MgZn₂SeTe₂ in P3m1, trigonal by PET-OMAD-S (machine-learned potential) => Hill-averaged shear modulus G_H 18.77 GPa, Hill Young's modulus E_H 49.58 GPa, c11 73.63 GPa, c12 32.50 GPa, c13 28.96 GPa, c33 88.36 GPa